Q: What does PBE0 give for CdV2P4O14 (P-1)?
A: The calculated band gap is 3.81 eV.

Q: What does PBE+U give for Y2FeO4 (Pbca)?
A: The mean atomic volume is 13.3 A^3/atom.

Task: estimate the r²SCAN result for Y3Sc2GaN6 (P2/m).
Answer: harmonic mean of the directional hole effective masses 0.429 m₀

Q: What does PBE0@PBE give for Ga3PAs2 (P3m1) (+1% biaxial strain in the (0001) plane)?
A: The calculated smallest valence-to-conduction band gap at the same k-point is 1.790 eV.

Task: estimate the mBJ result for GeSi2N4 (Cc) (-1.5% biaxial strain in the (001) plane) (remark: doubtful).
Answer: harmonic mean of the directional hole effective masses 1.458 m₀

Q: What does GGA-PBEsol give for a 2D slab of TiBr3 (on the lattice of TiCl3)?
A: The work function is 4.79 eV.

Q: What does r²SCAN give for TiTaCr2C2 (P4mm)?
A: The density of states within about 0.2 eV of the Fermi energy is 0.383 states/eV per atom.

Task: estimate the MACE-MPA-0 (machine-learned potential) result for Mn5Co4Ni (P4/mmm) (remark: without LO-TO splitting).
Answer: highest phonon wavenumber at q = 0 (without LO–TO splitting) 257 cm^-1

Q: What does vdW-DF-C09 give for WRh (P-6m2)?
A: The mean atomic volume is 14.7 A^3/atom.

Task: estimate the r²SCAN+rVV10 result for β-HCrO2 (Pmn21) (remark: not the ground state; doubtful: it includes the strain energy of another functional's geometry).
Answer: enthalpy of formation -1.98 eV atom⁻¹
Measurements on Cr2O3(H2O) (phase not stated) find a formation enthalpy of -358 kcal/mol (298 K).

Q: What does PET-MAD-S 1.6 (machine-learned potential) give for InAlGaSb3 (Cm)?
A: The mean atomic volume is 31.1 A^3/atom.

Task: estimate the GGA-PBE result for CaMg (R-3m) (R-3m order).
Answer: cell length a 3.712 angstrom, lattice constant c 16.57 angstrom, volumetric mass density 1.622 g cm⁻³ and mean distance to the closest neighbouring atom 3.495 angstrom

Q: What does RPBE give for Ba2AlNbO6 (Fm-3m) (remark: doubtful)?
A: The conduction-band effective mass is 1.07 m₀.

Task: estimate the vdW-DF-cx result for TiNiP2S6 (C2) (remark: doubtful: the gap is so narrow that the bands may be inverted).
Answer: conduction-band effective mass 1.20 m₀

Q: What does RPBE give for InGaAs2 (P3m1)?
A: The mean atomic volume is 27.5 A^3/atom.

Task: estimate the MACE-MPA-0 (machine-learned potential) result for Fe3PtNi4 (R-3m).
Answer: incompressibility 191 GPa

Task: estimate the PET-OMat-S (machine-learned potential) result for CuInSn2 (P-3m1).
Answer: incompressibility 42 GPa

Task: estimate the GGA-PBEsol result for ScInO3 (P63/mmc) (at 4.5 GPa).
Answer: mean atomic volume 12.5 A^3/atom

Q: What does GGA-PBE give for MnFeCoPt (Amm2)?
A: The mean atomic volume is 13.4 A^3/atom.

Task: estimate the SevenNet-l3i5 (machine-learned potential) result for lambda-Fe2W.
Answer: mean atomic volume 12.2 A^3/atom

Q: What does MACE-MPA-0 (machine-learned potential) give for Hf2NbSiO8 (P-4m2) (at 1.5 GPa)?
A: The mean atomic volume is 10.7 A^3/atom.

Task: estimate the PW91 result for A-type Gd2O3.
Answer: maximum local spin moment 6.903 μ_B

Task: estimate the rSCAN result for GeHfO4 (Cmmm) (remark: doubtful: it includes the strain energy of another functional's geometry).
Answer: enthalpy of formation -2.82 eV atom⁻¹

Task: estimate the GGA-PBE result for Pt2Ni2SiGe3 (Pm).
Answer: enthalpy of formation -0.41 eV atom⁻¹

Task: estimate the MACE-MPA-0 (machine-learned potential) result for Fe2CoPd (Pmmm).
Answer: minimum optical phonon frequency ω_min at the Γ point (imaginary modes negative) 131.6 cm^-1

Task: estimate the GGA-PBE result for RbLiSe (F-43m).
Answer: conduction-band effective mass 0.31 m₀

Q: What does MEAM (force field) give for MnCoNi (P3m1)?
A: The incompressibility is 182 GPa.

Q: What does SevenNet-0 (machine-learned potential) give for ZrCrN2 (P-6m2) (remark: not the ground state)?
A: The G_VRH is 43.16 GPa, the isotropic Young's modulus in the Voigt–Reuss–Hill (VRH) scheme is 120.9 GPa, the elastic stiffness coefficient c11 is 228.7 GPa, the elastic stiffness coefficient c12 is 196.0 GPa, the elastic stiffness coefficient c13 is 140.4 GPa and the elastic stiffness coefficient c33 is 451.8 GPa.

Q: What does MS2 give for L12 PtNi3 (Pm-3m)?
A: The magnetization M is 0.69 μB/atom.
When PtNi3 (Pm-3m) is measured, the saturation moment per atom is 0.415 μB (Cu3Au type, 0 K, ordered state).

Task: estimate the GGA-PBEsol result for BaCaTi2O6 (Fm-3m) (+1% biaxial strain in the (110) plane).
Answer: mean atomic volume 12.1 A^3/atom

Task: estimate the GGA-PBE result for KNi2PBr (I4mm) (at 4 GPa).
Answer: cell length a 3.607 angstrom, lattice constant c 14.50 angstrom, volumetric mass density 4.707 g cm⁻³, mean distance to the closest neighbouring atom 2.499 angstrom, minimum first-shell distance around Ni 2.175 angstrom and maximum distance from Ni to its first-shell neighbors 2.175 angstrom

Task: estimate the revTPSS result for TaNb2N3 (Pmn21).
Answer: density of states within about 0.4 eV of the Fermi energy 0.096 states/eV per atom